Simulation summary

| Crystal | Symmetry | Method | Result | measured |
|---|---|---|---|---|
| Ta2ScGdB6 | Pmn2_1 | DFT-r2SCAN | maximum on-site magnetic moment 7.04 μB; magnetic polarization J 0.75 T; magnitude of the spin polarization at the Fermi level 21 %; energy of the lowest non-ferromagnetic order relative to the ferromagnetic state 5 meV per magnetic atom | - |
| LiBO2 | R-3 | DFT-r2SCAN | E_form -2.50 eV/atom | LiBO2 (P21/c): formation enthalpy -1032.2 kJ/mol (298.15 K) |